Simulation summary

Crystal & Symmetry & Case & Theory & Remark & DOS near EF (about ±0.2 eV) [states/eV per atom] \\
\hline
Mg4CuZn & #97 & - & r2SCAN meta-GGA & doubtful & 0.294 \\
MoRh3Zn2 & P4/mmm & (101) surface, 10.9 Å film & HSE06 hybrid DFT & - & 0.444 \\